First-principles data

| crystal | space group | case | theory | remark | electron effective mass [m_e] | experiment |
|---|---|---|---|---|---|---|
| LaNa2ScTe4 | P2/m | - | DFT-PBEsol | doubtful | 0.55 | - |
| C6H2B2Br2Se4 | P-1 | on the lattice of C6H2B2Cl2Se4 | rev-vdW-DF2 | - | 1.56 | - |
| AgBaPTe4 | I-4 | - | MGGAC | - | 1.44 | - |
| AsITe | C2/m | - | rev-vdW-DF2 | - | 0.20 | - |
| CdPb4S3Se2 | I4/mmm | - | DFT-r2SCAN | - | 0.23 | - |
| wurtzite BP | - | +6.75% shear strain between [1-100] and [11-20] | DFT-HSE06 | - | 0.31 | unstrained BP (zincblende, F-43m): electron mass 0.67 m_e (300 K) |
| InO3Si | P-31m | -1% uniaxial strain along [1-100] | DFT (LDA) | - | 0.31 | - |
| AlNaSe2 | P-3m1 | - | DFT-r2SCAN | - | 0.41 | - |
| C4H8N2O2Se | P-1 | +1% biaxial strain in the (010) plane | HSE06+D3 | doubtful | 3.12 | - |
| O4TaY | P-4m2 | at 5 GPa | DFT-PBEsol | doubtful | 0.64 | - |
| CaCsIO6Sr | R3 | - | DFT (LDA) | - | 0.56 | - |
| CdO2S12Si4Sr4Zn | P-4 | +3% uniaxial strain along [100], other dimensions held | DFT-PBEsol | - | 0.34 | - |